Computed values

Formula, Space group, Case, Functional, Remark, Result
LaMnTeO6, C2/c, -, DFT-r2SCAN, -, ρ 5.67 g/cc; energy above the lowest-energy combination of other phases 2 meV/atom; cohesive energy per atom 5.16 eV per atom
LiCeTl4, P-3m1, -, DFT-PBE, -, volume 28 Å³/atom
Eu3Cr2O7, I4/mmm, -, DFT-r2SCAN, -, enthalpy of formation -2.9 eV per atom
La2MnVO6, P21/c, -, DFT-r2SCAN, -, net magnetization 0.6 μ_B/atom
In17Mo4S32, R3m, -, DFT-r2SCAN, the magnetic order is undecided, largest local moment 0.18 Bohr magnetons; saturation magnetisation μ_0M_s 0.01 T
manganese(II) chloride (MnCl2), P-1, element: Mn, r2SCAN+U+V, -, average linear-response Hubbard U (r2SCAN) 4.37 eV; average metal–ligand intersite Hubbard V from linear response (r2SCAN) 0.08 eV
Tl2FeCl5, Cmcm, -, r2SCAN+U+rVV10, -, largest local moment 4.02 Bohr magnetons; saturation magnetisation μ_0M_s 0.00 T; E(lowest non-FM order) − E(FM) -71.7 meV per magnetic atom
GdB2C2, P4/mbm, -, DFT-PBE, -, volume 11 Å³/atom